Computed values

orthorhombic ordered Hf0.5Zr0.5Si0.5Ge0.5 (space group Pmn21, #31), (100)-oriented surface, 7.6 Å thin film | PET-MAD-S 1.6 (machine-learned potential) | surface formation energy 1.8 J m-2
cubic MnFePdSi (space group F-43m, #216), (110)-oriented surface, 4.1 Å thin film | RPBE | magnetic moment per atom 1.4 μB per atom
trigonal Sn3Si3CGe5 (space group P3m1, #156), phosphorus on the germanium site (P_Ge) (site 3 of 5), 1 out of 15 | GGA-PBEsol | density of states within about 0.4 eV of the Fermi energy 0.189 states/eV per atom
orthorhombic ordered InP0.8As0.2 (space group Imm2, #44), (100)-oriented surface, 8.5 Å thin film | GGA-PBE | ionization energy 5.2 eV